Simulation summary

Compound  Case  Functional  B–Br distance (bond broken in the reaction) [angstrom]  Mayer bond order for the boron–bromine bond that undergoes cleavage in the reaction  H–O distance (bond broken in the reaction) [angstrom]  Mayer bond order for the hydrogen–oxygen bond that undergoes cleavage in the reaction  d(B–O) for the bond formed by the reaction [angstrom]  Bond order (Mayer) of the B–O bond formed on going from reactants to products
reactant complex (RC) of the protolysis BBr$_3$(g) + CH$_3$CH$_2$OH(g) → BBr$_2$OCH$_2$CH$_3$(g) + HBr(g)  total electron spin 0  ωB97X-D3(BJ)  1.98  1.18  0.97  0.89  1.58  0.75